o-Hf0.5Zr0.5O2(100)/a-SiO2 heterostructure, O vacancy with 2 La in place of Hf and Zr beside it (charge 0; 0.8 Å into the orthorhombic Hf0.5Zr0.5O2 from the interface; nearest its centre are La at 1.8 Å, O at 1.9 Å and La at 2.1 Å) in a stack | PBEsol on HSE06 geometries (remark: atoms' shifts narrowly missed their lab check; one small model of the interface; the alloy is an ordered stand-in; includes a wider rearrangement of the stack; atoms move off their sites) | initial-state contribution to the defect-induced O 1s binding-energy shift of an atom 3.9 Å from the defect's center -0.43 eV | initial-state contribution to the defect-induced O 1s binding-energy shift of an atom 4.0 Å from the defect's center -0.36 eV | initial-state contribution to the defect-induced Si 2p binding-energy shift of an atom 4.1 Å from the defect's center 0.12 eV | initial-state contribution to the defect-induced Si 2p binding-energy shift of an atom 4.3 Å from the defect's center -0.14 eV | initial-state contribution to the defect-induced O 1s binding-energy shift of an atom 4.4 Å from the defect's center 0.47 eV | initial-state contribution to the defect-induced O 1s binding-energy shift of an atom 4.6 Å from the defect's center -0.33 eV
SiO2 film on the Si(001) substrate, regular Si-Si bond with added F (charge +1; 0.2 Å into the amorphous SiO2 from the interface; nearest its centre are F at 0.1 Å, Si at 1.7 Å and Si at 1.7 Å) in a stack | PBEsol on HSE06 geometries (remark: atoms' shifts narrowly missed their lab check; one small model of the interface) | initial-state contribution to the defect-induced O 1s binding-energy shift of an atom 3.9 Å from the defect's center 0.38 eV | initial-state contribution to the defect-induced Si 2p binding-energy shift of an atom 4.0 Å from the defect's center 0.63 eV | initial-state contribution to the defect-induced Si 2p binding-energy shift of an atom 4.3 Å from the defect's center 0.35 eV | initial-state contribution to the defect-induced O 1s binding-energy shift of an atom 4.5 Å from the defect's center 0.52 eV | initial-state contribution to the defect-induced O 1s binding-energy shift of an atom 4.8 Å from the defect's center 0.51 eV | defect-induced ΔEB(Si 2p) (initial state, averaged over 2 atoms 4.8 Å from the defect center) 0.33 eV